DFT results

formula, case, functional, remark, shortest N-Al distance [Å], shortest N-Sc distance [Å]
L1_2 Al3Sc(111)/N/L1_2 Al3Sc(111) junction with 11.5 N atoms/nm², "aligned leads with parallel close-packed rows, layers given bottom to top", r2SCAN, an idealized interface, 1.87, 2.20